First-principles data

Ce2HfO6 in Immm, +1% uniaxial strain along [100] by DFT (PBEsol) (remark: doubtful) → electron effective mass 4.87 electron masses
ordered GaAs0.8Sb0.2 in I-4m2 by GFN1-xTB (tight binding) → shear modulus (Hill average) 27.00 GPa, Young's modulus (Hill average) 69.78 GPa, elastic constant C11 97.66 GPa, elastic constant C12 26.78 GPa, elastic constant C13 43.22 GPa, elastic constant C33 81.69 GPa
CoNiSi4 in P4/nmm, +5.4% shear strain between [001] and [100] by r2SCAN meta-GGA → density of states within about 0.4 eV of the Fermi level 0.184 states/eV per atom
PdPt2Ni9 in P4/mmm by DFT-LDA (remark: doubtful: it includes the strain energy of another functional's geometry) → formation energy 0.0 eV per atom
MoFe3Ge4 in R3 by MACE-MPA-0 (machine-learned potential) → formation energy -0.1 eV per atom
FeCo3 in Pm-3m by DFT (PBE) → lowest optical phonon at the zone centre (negative if imaginary) 189.3 cm⁻¹
Cs2AuF4 in I4/mmm, +2.4% biaxial strain in the (001) plane by PET-MAD-S 1.6 (machine-learned potential) → volume 23 Å³ per atom
PbGe in F-43m by PET-OMat-S (machine-learned potential) → bulk modulus 32 GPa
Rb5AgTe3 in P-62m, at 2 GPa by r2SCAN meta-GGA → change in volume -16.00 %
ordered Li0.5Na0.5Cl in R-3m, at 9 GPa by DFT (PBE) → calculated smallest direct gap 6.447 eV
2H-SiC, started as wurtzite by DFT-LDA → energy relative to the Imm2 structure -659.0 meV/atom
PbCdSSe in P63mc by rev-vdW-DF2 → lattice constant a 4.125 Å, lattice constant c 15.53 Å, density 6.250 g/cm³, mean distance to the nearest neighbour 2.675 Å
Na2CaOF2 in P4/mmm, +0.5% biaxial strain in the (001) plane by SCAN → calculated smallest direct gap 2.434 eV
zinc-blende Si0.5Ge0.5 by HSEsol → calculated band gap 1.1 eV; vs observed: Si0.5Ge0.5 (alloy, amorphous): optical gap = 1.43 eV (film, hydrogenated a-Si,Ge:H, about 50 at.% Ge, magnetron sputtered, Tauc plot)
BiAsSe2Te in R3m by PET-MAD-S 1.6+D3(BJ) (machine-learned potential) → volume 27 Å³ per atom
Pb2TiSnO6 in Pmm2 by DFT (PBEsol) → volume 13 Å³ per atom
Mn3NiP4O16 in Pm by PBE+U → largest spin moment on one atom 3.890 μB
NbW2SnSi5 in Cm by PET-OMat-S (machine-learned potential) → lowest optical phonon at the zone centre (negative if imaginary) 113.1 cm⁻¹
HgO in P63mc by HSE06 hybrid DFT → calculated band gap 0.0 eV; vs observed: HgO (Pnma): band gap = 2.2 eV
Co2Pd in P-3m1, -3% biaxial strain in the (0001) plane by r2SCAN meta-GGA → calculated band gap 0.0 eV
PbSiGe2 in Pmm2 by DFT (PBEsol) → density of states within about 0.2 eV of the Fermi level 0.076 states/eV per atom
Mn2Fe2CoNi3 in P4mm, -1.5% biaxial strain in the (001) plane by DFT (PBEsol) → density of states within about 0.2 eV of the Fermi level 1.200 states/eV per atom, spin polarisation near the Fermi level 14.90 %, largest spin moment on one atom 2.276 μB, energy relative to the unstrained cell 4.494 meV/atom, mean in-plane stress, positive in tension -4.356 GPa
Hf2TiNiSi8 in Pm, +3% biaxial strain in the (001) plane by PET-OMat-S (machine-learned potential) → energy relative to the unstrained cell 12.60 meV/atom, mean in-plane stress, positive in tension 4.190 GPa
Al2TaSbO8 in Cm by PBE0@PBE → calculated band gap 5.4 eV